the TlSi–a-ZrO2 interface was studied in r2SCAN (remark: a learned potential made the glass; this method failed a lab check: effective work function on HfO₂), where its effective metal work function equals 3.945 eV.

Within HSE06, arsenic replacing silicon at the interface between TiN(111) and Si(111) (1.95×10¹⁴ per cm²) (remark: a lone dopant may differ; an idealized interface; the same calculation in r2SCAN failed its lab check) is found to have a ΔΦBn (doped − undoped) of 0.35 eV.

tetragonal NbAs(101) on orthorhombic CaNb2O4(010) was studied in r2SCAN+rVV10 (remark: this method failed a lab check: work of separation), where its work of interfacial separation equals 1.51 J m⁻².

Within r2SCAN, a film of TiS on AlAs(001) is found to have an energy per unit interface area of 0.79 J m⁻².